DFT results

* chalcopyrite silver selenogallate, at 1 GPa: HSE06 calculated minimum direct energy gap 1.466 eV [measured: AgGaSe2 (chalcopyrite, I-42d) at ambient pressure: band gap 1.8 eV (298 K, direct)]
* Pb4MgS3Se2 [I4mm, tetragonal]: HSE06 calculated minimum direct energy gap 1.255 eV
* Ga4S3Se2Te [Cm, monoclinic], on the lattice of In4S3Se2Te: r2SCAN+D3(BJ) calculated minimum direct energy gap 0.467 eV
* Ag2Zn2AlGaSe6 [P1, triclinic], -4.5% uniaxial strain along [010], other dimensions held: HSE06 calculated minimum direct energy gap 1.485 eV, harmonic average of the effective mass of holes over crystal directions 0.771 mₑ, elastic strain energy 15.52 meV per atom, axial stress under uniaxial loading (tensile positive) -4.605 GPa
* ZnGa2SnN4 [Pm, monoclinic]: HISS calculated minimum direct energy gap 2.455 eV, harmonic average of the effective mass of holes over crystal directions 0.588 mₑ
* SrTiIrAl [F-43m, cubic]: B1WC calculated minimum direct energy gap 1.462 eV, G_VRH 15.69 GPa, polycrystalline Young's modulus (Hill) 45.16 GPa, elastic tensor component C11 189.4 GPa, elastic tensor component C12 91.52 GPa, elastic tensor component C44 5.49 GPa
* BaPbTi2O6 [Pmm2, orthorhombic]: mBJ calculated minimum direct energy gap 2.829 eV
* XeC2O4F2 [P-1, triclinic], on the lattice of XeN2O4F2: rVV10 calculated minimum direct energy gap 3.126 eV
* Ge2SiN4 [I-42d, tetragonal], -1% uniaxial strain along [001]: HSE06 calculated minimum direct energy gap 4.446 eV, median optical transition energy E_med 10.77 eV, elastic strain energy 0.755 meV per atom, axial stress under uniaxial loading (tensile positive) -2.162 GPa
* C3H6CrN2O6 [P21/m, monoclinic], -0.75% biaxial strain in the (001) plane: rVV10 calculated minimum direct energy gap 1.286 eV
* Ca2SeF2 [P-3m1, trigonal]: PBEsol calculated minimum direct energy gap 2.761 eV
* LaTa3O9 [Pnma, orthorhombic]: HSE12 calculated minimum direct energy gap 4.719 eV